Calculated properties

A neutral Sn atom on C's site in clean 2×1-reconstructed diamond(001) (cell cross-section 1.01 nm² parallel to the surface) was studied in r2SCAN+rVV10, where its Bader charge of the Sn atom (in the ninth atomic layer) equals 1.77 e.
Within r2SCAN+rVV10, Sn on the Ge site in ordered GeSe0.75S0.25 (P-1) (at the 2i position of the ordered alloy, a site surrounded by 1 S and 2 Se atoms at 2.53 Å on average) is found to have a Bader charge of the Sn atom (defect charge 0) of 0.95 e.
Within r2SCAN+rVV10, a top Sn atom (originally bonded to 5 O and 1 F) carrying 1 CF3COO (the surface has 1 F fewer) on fluorinated rutile SnO2(110), with 9.3 F per nm² (1.29 nm² cell) (remark: sensitive to the slab's thickness) is found to have a Bader charge of the Sn atom of 2.61 e, a total Bader charge of the ligands of -0.64 e, an outward displacement of the Sn atom of 0.00 Å, a length of the Sn atom's shortest bond to the surface of 2.08 Å and a number of the Sn atom's remaining bonds to the surface of 5.
Within r2SCAN, Sn on S's site in zinc-blende ZnS (F-43m) is found to have a Bader charge of the Sn atom (defect charge +4) of 1.06 e, a Bader charge of the Sn atom (defect charge 0) of -0.12 e, a Bader charge of the Sn atom (defect charge -1) of -0.27 e and a Bader charge of the Sn atom (defect charge -2) of -0.37 e.
Sn on the Sb site in stibnite (antimony trisulfide) (Wyckoff position 4c, coordinated by 5 S at an average distance of 2.70 Å) was studied in r2SCAN+rVV10, where its Bader charge of the Sn atom (defect charge +1) equals 1.61 e and its Bader charge of the Sn atom (defect charge -1) equals 1.10 e.